First-principles data

Task: estimate the rev-vdW-DF2 result for orthorhombic silicon disulfide [No. 72] (ε_[100] = -1%, uniaxial).
Answer: lowest optical phonon frequency at Γ (imaginary shown as negative) 86.26 cm⁻¹